Computed values

Bi1 Li6 O8 Sb1 (space group #3) by GGA-PBEsol => average distance from the Li site to the atoms in its nearest-neighbour shell 2.157 Å
Br3 Li4 Sb3 (space group #8) by GGA-PBEsol => average distance from the Li site to the atoms in its nearest-neighbour shell 3.279 Å
LiAgO (lithium silver oxide) (space group #160) by GGA-PBE (remark: doubtful: the result may have an error that comes from the set-up or the analysis) => average distance from the Li site to the atoms in its nearest-neighbour shell 2.242 Å